{"compound": "Sc10As3Se3", "space_group": "P31m, #157", "system": "neutral missing Sc atom (VSc) (15-fold site), supercell of 48 atoms", "method": "DFT-PBEsol", "average DOS within approximately ±0.4 eV of the Fermi level [states/eV per atom]": 0.738}
{"compound": "La4Pt", "space_group": "I4/m", "system": "neutral Pt vacancy, 25-atom cell", "method": "DFT-PBEsol", "average DOS within approximately ±0.4 eV of the Fermi level [states/eV per atom]": 1.355}
{"compound": "Rh2ZnSn4", "space_group": "R-3m, #166", "system": "Cu replacing Zn (CuZn), 1-in-4 replacement", "method": "HSEsol", "average DOS within approximately ±0.4 eV of the Fermi level [states/eV per atom]": 0.319}
{"compound": "BaSrPd2Zn2", "space_group": "P-3m1, #164", "system": "neutral Sr antisite on the Ba site (SrBa), supercell of 24 atoms", "method": "hybrid DFT (HSE06)", "average DOS within approximately ±0.4 eV of the Fermi level [states/eV per atom]": 0.335}